When Ag_i diffusion in tetragonal rutile SnO2 (path: the lowest for long-range travel along one line, charge +2) is calculated with PBEsol (remark: the supercell may bias an open shell's anisotropy; not checked against measurements), the lowest principal value of the saddle's elastic dipole less the ground state's orientation average (positive if it expands the crystal) is -1.8 eV, the middle principal value of the saddle's elastic dipole less the ground state's orientation average (positive if it expands the crystal) is -0.6 eV and the highest principal value of the saddle's elastic dipole less the ground state's orientation average (positive if it expands the crystal) is -0.6 eV.
When V_B-mediated Zr_B diffusion in BN (No. 216) (path: the lowest for long-range travel, charge -2) is calculated with PBEsol (remark: not checked against measurements), the lowest principal value of the saddle's elastic dipole less the ground state's orientation average (positive if it expands the crystal) is -22.4 eV, the middle principal value of the saddle's elastic dipole less the ground state's orientation average (positive if it expands the crystal) is 6.0 eV and the highest principal value of the saddle's elastic dipole less the ground state's orientation average (positive if it expands the crystal) is 25.3 eV.